First-principles data

[r²SCAN+U] Sr2Ca6Mn7TiO24 in P1: formation energy = -2.64 eV/atom
[r2SCAN] Nb2Cr3Ru in P6_3/mmc: formation energy = 0.04 eV/atom
[r2SCAN] Ca2Pt5Ag5 in Pmmm: formation energy = -0.38 eV/atom
[r2SCAN] BaSc2F8 in C2: formation energy = -4.24 eV/atom
[r²SCAN+rVV10] C14H14Cl2Sn in C2/c: formation energy = -0.12 eV/atom
[r2SCAN] YbPtAs in P6_3/mmc: formation energy = -1.22 eV/atom
[r2SCAN] Zr4NiN2 in Cmcm: formation energy = -1.31 eV/atom
[r2SCAN] Ag2USb2S6 in C2/m: formation energy = -0.63 eV/atom
[r2SCAN] Sc3AgC in Imma: formation energy = -0.47 eV/atom
[r2SCAN] NbW6Mo in Cmmm: formation energy = -0.03 eV/atom
[r2SCAN] Ti2NiRu in P4/mmm: formation energy = -0.57 eV/atom
[r²SCAN+rVV10] KTlPo2 in I4/mcm: formation energy = -0.53 eV/atom
[r2SCAN] MgNi5Ga2 in I4/mmm: formation energy = -0.23 eV/atom
[r2SCAN] LaNiRhAl2 in P4/nmm: formation energy = -0.74 eV/atom
[r2SCAN] Fr2NaAcF6 in Fm-3m: formation energy = -3.49 eV/atom
[r2SCAN] Ba2Ag4Ga3Ge in P-4m2: formation energy = -0.29 eV/atom
[r2SCAN] Sr2MnHfS5 in Cmc21: formation energy = -1.94 eV/atom
[r²SCAN+rVV10] SrGa2Se4 in I422: formation energy = -1.22 eV/atom
[r2SCAN] Rh5Pt4Ga4 in I4/m: formation energy = -0.47 eV/atom
[r2SCAN] La7Sn3C2 in Cmmm: formation energy = -0.64 eV/atom
[r2SCAN] K2ThRe2N6 in C2/m: formation energy = -0.69 eV/atom
[r²SCAN+rVV10] C15H8Cl5NO in P-1: formation energy = -0.06 eV/atom
[r²SCAN+rVV10] BaCd2BiSb in P3m1: formation energy = -0.61 eV/atom
[r²SCAN+rVV10] La2Ir2Te in P6_3/mmc: formation energy = -1.20 eV/atom